Mg2NbPd3 (space group P4/mmm)
functional: PET-MAD-S 1.6 (machine-learned potential)
incompressibility: 110 GPa